## Lu2YC (No. 71)
r2SCAN+D4 results
density: 7.90 g/cm³
energy relative to the most stable decomposition products: 91 meV/atom
DOS at EF: 0.59 per eV per atom

## Pb15GdAsS15 (No. 166)
r2SCAN+rVV10 results
remark: the magnetic order is undecided
maximum magnetic moment on an individual atom: 6.98 Bohr magnetons
μ0M: 0.10 T
E(lowest non-FM order) − E(FM): -2 meV per magnetic atom

## Li4Cr2Si3O10 (No. 15), V(O)^{×} defect, at the O-rich extreme
r2SCAN+U results
formation enthalpy: 5.67 eV

## Be4TeO7 (No. 186)
r2SCAN results
magnetic moment: 0.00 μ_B/atom

## Zr5Sn3C (No. 193)
r2SCAN results
magnetic moment: 0.00 μ_B/atom

## VO2F·H2O (No. 7), scheme: MBD-FI, parts: layers
HSE06 without dispersion (on r2SCAN+rVV10's structures) results
exfoliation energy E_exf at the HSE06 level with no vdW term: 22.4 meV/Å²

## PdTiO3 (No. 148)
r2SCAN+U results
V/N: 11.3 Å^3/atom

## PtCd15Ge8Si8P32 (No. 81)
r2SCANh results
magnetic moment: 0.00 μ_B/atom

## Li4MgSb2 (No. 166)
HSE06 results
magnetic moment: 0.00 μ_B/atom

## Co3Si4O10Cl2 (No. 12)
r2SCAN+U+rVV10 results
density: 3.75 g/cm³
energy relative to the most stable decomposition products: 6 meV/atom

## GdY16ScGa6O36 (No. 8)
r2SCAN results
modulus of rigidity (G): 67 GPa
Young's modulus of elasticity: 175 GPa

## Cd2(C4H3O2N2)2(C2O4)·2H2O (No. 14)
r2SCAN+rVV10 results
density: 2.70 g/cm³
energy relative to the most stable decomposition products: 128 meV/atom
cohesive energy per atom: 4.90 eV per atom